Calculated properties

At the rVV10 level, MgZnPb$_2$Br$_8$ in C2/m (-3% uniaxial strain along [010]) (remark: without LO-TO splitting) shows a highest Γ-point phonon frequency of 222 cm^-1. According to HSE06+D3(BJ), SiCl$_3$Br in Pmn2$_1$ (remark: without LO-TO splitting) has a highest Γ-point phonon frequency of 609 cm^-1.